DFT results

Sc2Se3 (Pnma)
functional: revTPSS
hole effective mass mh* harmonically averaged over directions: 0.540 m₀